compound; symmetry; system; method; remark; principal value of A(⁴⁷Ti) with the smallest magnitude [MHz]; intermediate-magnitude principal value of the ⁴⁷Ti hyperfine tensor [MHz]; ⁴⁷Ti hyperfine matrix eigenvalue with the largest absolute value [MHz]; core contribution to A_iso(⁴⁷Ti) [MHz]
anatase TiO₂; I4₁/amd; Fe substituting for Ti, charge 0, spin 2, about D2d symmetry, nucleus: Ti with 6 O at 1.89 to 2.01 Å, 3.78 Å from the atom with the most spin, mean of 4 alike; DFT-HSE06; hardly checked against measurements for such a metal; -0.21; -0.31; -0.74; 0.21